Simulation summary

Crystal & Space group & Method & Formation energy from the elements [eV atom⁻¹] \\
\hline
MgZrPdAg & #216 & DFT-PBEsol & -0.41 \\